DFT results

r2SCAN meta-GGA gives the La-Pt-Sn compound La2Pt6Sn (C2/m) a bulk modulus of 149 GPa.
r2SCAN meta-GGA predicts that the Hf-Mo-Zn compound HfMoZn4 (F-43m) has a permittivity at 633 nm (ε1) of 7.8 and a permittivity at 633 nm (ε2) of 21.
r2SCAN meta-GGA gives SrCo3P2 (C2/m) an electrons per atom (filled shells, Co 3d) of 8.0, a band centre from the Fermi level (filled shells, Co 3d) of -2.00 eV, an electrons per atom (filled shells, P 3p) of 4.0 and a band centre from the Fermi level (filled shells, P 3p) of -4.59 eV.
r2SCAN meta-GGA predicts that CaLa2PtAl3Ge2 (Amm2) has an electrons per atom (filled shells, Al 3p) of 2.1, a band centre from the Fermi level (filled shells, Al 3p) of -3.35 eV, an electrons per atom (filled shells, Ge 4s) of 1.4, a band centre from the Fermi level (filled shells, Ge 4s) of -8.60 eV, an electrons per atom (filled shells, Ge 4p) of 3.0 and a band centre from the Fermi level (filled shells, Ge 4p) of -2.44 eV.
r2SCAN meta-GGA gives yttrium chromium nitride (Y2CrN3) (Immm) a volume of 13 Å³ per atom.
HSE06 hybrid DFT gives calcium lead sulfide (CaPb4S5) (Immm) a calculated band gap of 1.3 eV.
r2SCAN meta-GGA predicts that barium nickel arsenide (Ba2Ni3As4) (Fmmm) has an absorption of a small sphere in water (400 to 700 nm) of 13 μm²/μm³ and an absorption of a small sphere in water (700 to 1350 nm) of 2.6 μm²/μm³.
r2SCAN meta-GGA predicts that Sc4Cr2Si3C3 (C2/c) has a formation energy of -0.5 eV per atom.
r2SCAN+rVV10 predicts that lanthanum iridium sulfide (La2IrS) (R-3m) has an interband ε2 (0.5 eV) of 6.8, an interband ε2 (0.75 eV) of 8.7, an interband ε2 (1 eV) of 8.2, an interband ε2 (1.25 eV) of 3.1, an interband ε2 (1.5 eV) of 4.9 and an interband ε2 (2 eV) of 8.5.
r2SCAN meta-GGA gives the 193Ir Mössbauer spectrum of scandium iridium germanide (Sc4Ir7Ge6) (Im-3m) a mean isomer shift against Ir metal of -0.19 mm/s.
r2SCAN meta-GGA gives the Ni-Ag-Ga compound Ni2AgGa2 (P4/mbm) a colour CIELAB (L*) of 79, a colour CIELAB (a*) of 0.00, a colour CIELAB (b*) of 6 and a colour CIELAB (C*) of 6.
r2SCAN meta-GGA predicts that holmium zinc sulfide (Ho2ZnS4) (Pnma) has an electron effective mass of 0.66 electron masses.
HSE06 hybrid DFT predicts that sodium lithium ruthenium oxide (NaLi2Ru6O12) (P-6) has a sizes of the largest moments within atomic spheres (Ru) of 0.93 μB.
r2SCAN+rVV10 predicts that BaAg2SiSe3S (Cm) has a mean Bader basin volume (Ag) of 22.6 Å³, a mean Bader basin volume (Ba) of 26.7 Å³, a mean Bader basin volume (Si) of 7.4 Å³, a mean Bader basin volume (Se) of 30.7 Å³ and a mean Bader basin volume (S) of 27.8 Å³.
r2SCAN meta-GGA predicts that Zr6NbZn (Fmmm) has a calculated band gap of 0.0 eV.
r2SCAN meta-GGA gives SrBiRuO6 (P-31c) an electrons per atom (filled shells, Bi 6s) of 1.1, a band centre from the valence band top (filled shells, Bi 6s) of -9.02 eV, an electrons per atom (filled shells, Bi 6p) of 1.1, a band centre from the valence band top (filled shells, Bi 6p) of -4.45 eV, an electrons per atom (filled shells, Ru 4d) of 5.5 and a band centre from the valence band top (filled shells, Ru 4d) of -4.09 eV.
r2SCAN meta-GGA gives the Ga-Sn compound GaSn2 (C2/m) a mean Bader charge (Ga) of -0.06 e and a mean Bader charge (Sn) of 0.03 e.
r2SCAN meta-GGA gives the Zr-V-Ru compound Zr2V3Ru (P6_3/mmc) a resistivity times mean free path along worst axis of 20.0 ×10⁻¹⁶ Ω m².
r2SCAN meta-GGA gives lanthanum yttrium iridium oxide (LaYIrO6) (P-31c) an electron effective mass of 1.50 electron masses.
r2SCAN meta-GGA gives the Mg-Rh-Ag-Bi compound Mg5Rh2AgBi2 (P4/mbm) a unscreened plasma energy of free electrons of 4.51 eV, a least unscreened plasma energy over polarisations of 3.95 eV, a lowest plasmon of 11.74 eV, a plasmonic quality −ε1/ε2 at 633 nm of 0.56, a sunlight absorbed by an opaque piece of 29 % and a daylight through a 10 nm film of 22 %.
r2SCAN meta-GGA predicts that barium protactinium nitride (Ba2PaN3) (C2/m) has an electrons per atom (filled shells, Ba 5p) of 5.9, a band centre from the valence band top (filled shells, Ba 5p) of -12.66 eV, an electrons per atom (filled shells, Pa 6d) of 2.2, a band centre from the valence band top (filled shells, Pa 6d) of -2.41 eV, an electrons per atom (filled shells, Pa 5f) of 1.5 and a band centre from the valence band top (filled shells, Pa 5f) of -1.13 eV.
r2SCAN meta-GGA gives the Sc-Cu-Ga compound Sc3Cu2Ga9 (Immm) an absorption of a small sphere in water (400 to 700 nm) of 11 μm²/μm³ and an absorption of a small sphere in water (700 to 1350 nm) of 4.0 μm²/μm³.
r2SCAN meta-GGA gives LaPoF (P6_3/mmc) a mean Bader basin volume (La) of 21.3 Å³, a mean Bader basin volume (Po) of 42.2 Å³ and a mean Bader basin volume (F) of 12.9 Å³.
r2SCAN meta-GGA gives the Y-Cu-Al compound YCuAl (Pnma) an interband ε2 (3 eV) of 8.7 and an interband ε2 (5 eV) of 8.6.
r2SCAN meta-GGA predicts that Y3Mg2Ag3 (Immm) has a nearest neighbours (Mg–Ag) of 2.85 Å and a nearest neighbours (Y–Ag) of 3.09 Å.
r2SCAN+rVV10 shifted to the HSE06 gap gives Tl3NpSb3Se8 (R-3m) a calculated onset above band gap of 0.54 eV, an onset of direct absorption at 10 per μm of 1.72 eV, a direct absorption at 589 nm of 20 per μm and an efficiency of an ideal solar cell 0.5 μm thick by direct absorption of 11.2 %.
r2SCAN meta-GGA predicts that sodium bismuth oxide (Na2Bi4O7) (C2/c) has a formation energy of -1.4 eV per atom.
r2SCAN meta-GGA predicts that cesium potassium tin fluoride (CsKSnF6) (P312) has an electron density of states mass of 0.70 m_e, an effective density of conduction states at 300 K of 1.5e+19 per cm³, a distance to the next conduction band of 3.00 eV, a hole mass of 34 m_e, a hole density of states mass of 17 m_e and an effective density of valence states at 300 K of 1.7e+21 per cm³.
r2SCAN meta-GGA predicts that LaFe4Al (Cmmm) has an electrons per atom (filled shells, La 5d) of 2.5, a band centre from the Fermi level (filled shells, La 5d) of -2.34 eV, an electrons per atom (filled shells, La 4f) of 0.2, a band centre from the Fermi level (filled shells, La 4f) of -1.61 eV, an electrons per atom (filled shells, Fe 3d) of 6.7 and a band centre from the Fermi level (filled shells, Fe 3d) of -2.41 eV.
r2SCAN meta-GGA predicts that Ba3Tm2ReO9 (P-3m1) has an electrons per atom (filled shells, Ba 5p) of 5.9, a band centre from the Fermi level (filled shells, Ba 5p) of -12.94 eV, an electrons per atom (filled shells, Tm 5d) of 1.3, a band centre from the Fermi level (filled shells, Tm 5d) of -4.02 eV, an electrons per atom (filled shells, Re 5d) of 4.0 and a band centre from the Fermi level (filled shells, Re 5d) of -6.32 eV.
HSE06 hybrid DFT predicts that SrZrO3 (strontium zirconium oxide) (R-3c) has a calculated band gap of 5.2 eV.
r2SCAN meta-GGA predicts that the Sc-Ni compound Sc2Ni (Fd-3m) has a mean Bader basin volume (Sc) of 13.5 Å³ and a mean Bader basin volume (Ni) of 24.9 Å³.